Formula, Space group, Theory, Result
C2HCuN4O2, P212121, r2SCAN+rVV10, Bader volume averaged over Cu sites 15.1 Å^3; Bader volume averaged over C sites 7.1 Å^3; Bader volume averaged over O sites 16.0 Å^3; Bader volume averaged over N sites 11.0 Å^3; Bader volume averaged over H sites 5.4 Å^3
Sc4Ru7Si6, Im-3m, r²SCAN, orbital-resolved DOS at E_F for Sc 3d (eV⁻¹ per Sc atom) 0.24; orbital-resolved DOS at E_F for Ru 4d (eV⁻¹ per Ru atom) 1.00; orbital-resolved DOS at E_F for Si 3p (eV⁻¹ per Si atom) 0.24
Mo2PSi, Imm2, r²SCAN, plasma frequency 4.27 eV; root mean square (RMS) electron velocity on the Fermi surface 4.49 ×10⁵ m/s; ρ_0 × λ 13.0 ×10⁻¹⁶ Ω m²; lowest plasma frequency ω_p 3.41 eV; ħω_p (max) 4.77 eV; ρ × λ (best axis) 10.5 ×10⁻¹⁶ Ω m²
AgGaGeS4, I-4, r²SCAN, conduction-band effective mass 0.33 m_0
α-O3Pu2, -, r2SCAN shifted to the HSE06 gap, absorption coefficient at 589 nm from direct transitions 32 per μm; maximum theoretical PV efficiency for a 0.5-micrometer-thick absorber (direct absorption only) 30.8 %
C30H24O4P2, P-1, HSE06, calculated direct gap E_g^dir 4.86 eV; calculated SOC-corrected band gap 4.81 eV
La3Pd4, Cmcm, r²SCAN, ⟨q_Bader⟩(La) 1.43 e; ⟨q_Bader⟩(Pd) -1.07 e
NbRh3Ga2, P4/mmm, r²SCAN, bulk elastic modulus 226 GPa